| Crystal | Symmetry | System | Method | Remark | Electron affinity [eV] |
|---|---|---|---|---|---|
| SnZrS3Se | Cm | 2D slab, 2-layer slab | rVV10 | doubtful: the smearing may have much effect on the result | 6.29 |
| AsP | - | substitutional Ge impurity at the As site (Ge_As) in a sheet, Ge doping level: 6.25% | SOGGA | - | 4.84 |
| SnPbSSe | P2_1/m | (010) facet, t_film = 6.3 Å | DFT (LDA) | - | 4.14 |
| MgPSe3 | - | substitutional Bi impurity at the Se site (Bi_Se) in a sheet, 1 of 24 replaced | SCAN+rVV10 | - | 4.89 |
| Sn2Pb3SeTe4 | I4/mmm | (110) facet, t_film = 9.5 Å | DFT-HSE06 | - | 3.66 |
| C2N2H5Cl | Cmc2_1 | 2D slab, thickness 1 layer | r²SCAN+D3(BJ) | doubtful | 2.00 |
| Ge4S2SeTe | R3m | (11-20) facet, t_film = 9.8 Å | HSEsol | - | 3.99 |
| MnRbCs2O4 | Imm2 | (100) facet, t_film = 6.3 Å | r²SCAN+rVV10 | - | 1.48 |
| TiLu2O5 | Cmcm | (001) facet, t_film = 15.4 Å | vdW-DF | - | 1.25 |
| BaCuBSe3 | C2/m | (001) surface, 7.1 Å film | r²SCAN+D4+SOC | - | 2.98 |
| Ga5As4Sb | I-4m2 | (100) facet, t_film = 4.1 Å | DFT-PBEsol | - | 3.87 |
| AgScF4 | P2_1/c | (110) facet, t_film = 9.7 Å | DFT-PBEsol | - | 4.24 |
| ZrLi2O3 | Cmmm | (100) facet, t_film = 8.4 Å | DFT-r2SCAN | - | 1.17 |
| Zn3Cd2MgS6 | P31m | (10-10) facet, t_film = 11.7 Å | DFT-HSE06 | - | 3.49 |
| K2CdSbH | P21/m | (010) surface, 7.2 Å film | DFT-PBEsol | - | 2.15 |
| Ac2SrS2H4 | I4/mmm | (100) facet, t_film = 8.3 Å | vdW-DF-cx | - | 2.62 |
| CdMg2O3 | Cc | (010) facet, t_film = 5.0 Å | HISS | - | 2.72 |
| GaCdAgTe3 | Cm | (010) facet, t_film = 8.9 Å | rMS-RPBEl | - | 3.60 |
| LiCaSb | Pnma | (001) surface, 16.4 Å film | DFT (LDA) | - | 2.06 |
| LaBaNO | R3m | (11-20) facet, t_film = 7.5 Å | vdW-DF | - | 0.36 |
| Cs2CaI4 | I4/mmm | (100) surface, 6.0 Å film | DFT-r2SCAN | - | 1.31 |
| CdAs2 | P2_1/c | (010) facet, t_film = 8.0 Å | DFT-HSE06 | - | 4.10 |
| Li2NaAsO4 | Pmn2_1 | (110) facet, t_film = 8.4 Å | DFT-PBEsol | - | 1.47 |
| IrIn2BiO8 | Cmmm | (010) surface, 3.5 Å film | DFT-PBEsol | not the ground state | 5.61 |